DFT results

formula  case  functional  remark  base-10 logarithm of the Arrhenius A factor for reaction from the adsorbed precursor state in s⁻¹ at 250 °C  log10 of the surface reaction rate constant relative to the adsorbed state, k in s⁻¹, T = 250 °C
amorphous HfO2 with 6.7 OH per nm²  reaction HfCl4 → HfCl3* + Cl* at a full inhibitor layer of dichlorodimethylsilane (bound by SiMe2Cl2 + H* → SiC2H6Cl* + HCl; 3.3 per nm²), 1.19 nm² cell, gas at 10 Pa  transition-state theory on r²SCAN+rVV10  not checked against measurements; an unconfirmed saddle; one patch of a glass that a learned potential made; with estimated vibrations  12.7  -5.8